Calculated properties

compound; space group; theory; result
monoclinic Ba8In8O19; #8; r2SCAN; "spontaneous polarization 3.2 μC/cm²; upper-bound estimate of the polarization reversal barrier E_b 10.9 meV atom⁻¹; upper limit on the depth of the polar energy well 10.9 meV atom⁻¹; upper bound on the theoretical polarization switching field 53.8 MV/cm; energy difference ΔE (non-polar reference minus polar structure) 10.9 meV atom⁻¹"
monoclinic Sr2TiO(AsO4)2; #9; r2SCAN; "spontaneous polarization 12.6 μC/cm²; upper-bound estimate of the polarization reversal barrier E_b 2.8 meV atom⁻¹; upper limit on the depth of the polar energy well 2.8 meV atom⁻¹; upper bound on the theoretical polarization switching field 4.2 MV/cm; energy difference ΔE (non-polar reference minus polar structure) 2.8 meV atom⁻¹"
Bi2W2O9; Pbcn; r2SCAN; spontaneous polarization 0.0 μC/cm²
Ag3PdF7; Cm; r2SCAN; "spontaneous polarization 8.9 μC/cm²; upper-bound estimate of the polarization reversal barrier E_b 24.4 meV atom⁻¹; upper limit on the depth of the polar energy well 24.4 meV atom⁻¹; upper bound on the theoretical polarization switching field 75.4 MV/cm; energy difference ΔE (non-polar reference minus polar structure) 24.4 meV atom⁻¹"
orthorhombic HgZnS2; #26; r2SCAN; "spontaneous polarization 59.2 μC/cm²; upper-bound estimate of the polarization reversal barrier E_b 148 meV atom⁻¹; upper limit on the depth of the polar energy well 148 meV atom⁻¹; upper bound on the theoretical polarization switching field 27.4 MV/cm; energy difference ΔE (non-polar reference minus polar structure) 148 meV atom⁻¹"
orthorhombic Sr2FeGaO5; #36; r²SCAN+U; "spontaneous polarization 49.9 μC/cm²; upper-bound estimate of the polarization reversal barrier E_b 148 meV atom⁻¹; upper limit on the depth of the polar energy well 148 meV atom⁻¹; upper bound on the theoretical polarization switching field 72.1 MV/cm; energy difference ΔE (non-polar reference minus polar structure) 148 meV atom⁻¹"
In2CrVO6; R3; r²SCAN+U; "spontaneous polarization 75.2 μC/cm²; upper-bound estimate of the polarization reversal barrier E_b 68.8 meV atom⁻¹"
monoclinic CaHPO4·2H2O; #9; r²SCAN+rVV10; "spontaneous polarization 25.8 μC/cm²; upper-bound estimate of the polarization reversal barrier E_b 66.0 meV atom⁻¹; upper limit on the depth of the polar energy well 31.4 meV atom⁻¹; upper bound on the theoretical polarization switching field 359 MV/cm; energy difference ΔE (non-polar reference minus polar structure) 31.4 meV atom⁻¹"
triclinic Zn2MnSbO6; #1; r²SCAN+U; "spontaneous polarization 50.5 μC/cm²; upper-bound estimate of the polarization reversal barrier E_b 17.5 meV atom⁻¹"
orthorhombic La2CuAlS5; #36; r2SCAN; "spontaneous polarization 16.8 μC/cm²; upper-bound estimate of the polarization reversal barrier E_b 50.8 meV atom⁻¹; upper limit on the depth of the polar energy well 50.8 meV atom⁻¹; upper bound on the theoretical polarization switching field 32.9 MV/cm; energy difference ΔE (non-polar reference minus polar structure) 50.8 meV atom⁻¹"
Ag3SF; R3; r2SCAN; "spontaneous polarization 7.0 μC/cm²; upper-bound estimate of the polarization reversal barrier E_b 11.7 meV atom⁻¹; upper limit on the depth of the polar energy well 11.7 meV atom⁻¹; upper bound on the theoretical polarization switching field 21.3 MV/cm; energy difference ΔE (non-polar reference minus polar structure) 11.7 meV atom⁻¹"
rhombohedral YBiO3; #161; r2SCAN; "spontaneous polarization 113 μC/cm²; upper-bound estimate of the polarization reversal barrier E_b 145 meV atom⁻¹; upper limit on the depth of the polar energy well 145 meV atom⁻¹; upper bound on the theoretical polarization switching field 18.7 MV/cm; energy difference ΔE (non-polar reference minus polar structure) 145 meV atom⁻¹"